Computed values

We ran SevenNet-l3i5 (machine-learned potential) on Cl substituting for C in Ta3Nb3C2B4 (P-3m1) (1 in 6) and found that its energy of substitution is 1.10 eV.
We ran HSEsol on a sheet of WMoTe4 (Cm) (3 layers) and found that its theoretical bandgap energy is 1.31 eV.
We ran GFN1-xTB (tight binding) on tetragonal Si2GeC (P-4m2) and found that its near-Fermi-level density of states (DOS, window half-width ≈ 0.4 eV) is 0.112 states/eV per atom and its highest Γ-point phonon frequency of the simulation cell is 490.7 cm⁻¹.
We ran DFT-PBE on a free-standing 2D crystal of orthorhombic Ge2PBr (Pmn21) (1 ML) and found that its theoretical min. direct gap is 1.230 eV.
When trigonal ordered PbSi0.5Ge0.5Sn (P3m1) is calculated with DFT-PBEsol, the theoretical bandgap energy is 0.00 eV.
We ran SevenNet-0 (machine-learned potential) on a neutral Tl-on-Ga antisite in ZnTlGaO4 (R3m) (28-atom cell, from the pure elements) and found that its E_f is 3.57 eV.
When tetragonal CdSnHg2Te4 (P4/mmm) is calculated with DFT-PBEsol, the volume per atom is 28.0 Å3/atom.
We ran DFT-r2SCAN on a film with its surfaces parallel to the (0001) planes of Ru (≈9 Å thick, Ru → Rh substitution at the outermost Ru sites) and found that its theoretical bandgap energy is 0.00 eV.